crystal; theory; remark; thermodynamic energy threshold E_thr at 0 K [eV]
the gas-phase dissociative electron attachment e⁻ + (SiH3)2O → SiH3 + SiH3O⁻; ωB97M-V//ωB97X-D3(BJ); not checked against measurements; 2.31
gas-phase electron-impact dissociative ionization BaS + e⁻ → Ba⁺ + S + 2e⁻; CCSD(T)//ωB97X-D3(BJ); not checked against measurements; 9.42
dissociative ionization of gaseous CoI(CO) to CoI⁺ + CO + 2e⁻ by electron impact; ωB97M-V//ωB97X-D3(BJ); not checked against measurements; 9.93
dissociative electron ionisation of an isolated SiH₂F₂ molecule giving neutral SiH₂F, F⁺ and 2 outgoing electrons; PBE0-D3(BJ)//ωB97X-D3(BJ); not checked against measurements; 23.97